formula & space group & system & method & strain-induced change in total energy [meV/atom] & mean biaxial stress (tension positive) [GPa] \\
\hline
Ti3CN2 & P-3m1 & +0.8% biaxial strain in the (0001) plane & GFN1-xTB (tight binding) & 1.946 & 3.357 \\
HfTiN2 & C2/m & +3% biaxial strain in the (100) plane & MACE-MPA-0 (machine-learned potential) & 25.20 & 12.46 \\